Simulation summary

* trigonal InAlN2 (P3m1, trigonal), under uniaxial strain of +0.8% in the [1-100] direction: r²SCAN average Poisson strain -0.210 %
* rhombohedral In3Ga2N4As (R3m, rhombohedral): MS-B86bl mean density of states in a window of roughly ±0.2 eV centred on EF 0.050 states/eV per atom
* Pt2Si (I4/mmm): r2SCAN+rVV10 mean density of states in a window of roughly ±0.2 eV centred on EF 0.239 states/eV per atom, average vF 11.01 10⁵ m/s
* orthorhombic Li3CoO4 (Cmmm, orthorhombic): HSE06 (remark: not the ground state; doubtful) hole eff. mass (directional harmonic avg.) 2.066 m0
* monoclinic HgZnCdSe3 (Cc, monoclinic), under uniaxial strain of -1% in the [010] direction: HSE06 lattice parameter a 7.373 Å, b 12.63 Å, length of lattice vector c 7.363 Å, density ρ 6.324 g cm⁻³, nearest-neighbor distance averaged over all atoms 2.533 Å, shortest Zn–neighbor distance in the first coordination shell 2.467 Å
* tetragonal Zr2Pt2GaSb (I-42d, tetragonal): AM05 calculated Eg (direct) 1.069 eV
* Ta2ZrAsP2 (Amm2): r²SCAN mean density of states in a window of roughly ±0.2 eV centred on EF 0.691 states/eV per atom, directionally averaged bare plasma frequency 3.037 eV, mean ρ0 × λ over crystal directions 17.42 10⁻¹⁶ Ω m²
* tetragonal CdHg2ZnTe4 (I-4, tetragonal): HSE06 calculated Eg (direct) 0.814 eV, hole eff. mass (directional harmonic avg.) 0.137 m0
* tetragonal SrAgPdSi2 (I-4m2, tetragonal): r²SCAN mean density of states in a window of roughly ±0.2 eV centred on EF 0.401 states/eV per atom, directionally averaged bare plasma frequency 5.379 eV, basal-plane Drude plasma energy ħω_p 4.848 eV, Drude plasma energy ħω_p along the c axis 6.307 eV, mean ρ0 × λ over crystal directions 12.93 10⁻¹⁶ Ω m², in-plane ρλ product 15.39 10⁻¹⁶ Ω m²
* orthorhombic TaRh2 (Cmmm, orthorhombic), (001) biaxial strain, ε = +0.8%: r²SCAN longest Ta–X distance (X = first-shell neighbor) 3.048 Å, out-of-plane strain normal to (001) -0.804 %
* InPO4 (I-4): SevenNet-0 (machine-learned potential) (remark: without LO-TO splitting) highest optical phonon frequency at Γ 984 1/cm
* monoclinic PtGa2S4 (C2/m, monoclinic): HSE06 (remark: doubtful: it includes the strain energy of another functional's geometry) formation energy per atom -0.47 eV per atom